First-principles data

1. pyrochlore Dy₂Ti₂O₇: r2SCAN meta-GGA cell volume per atom 12 Å^3/atom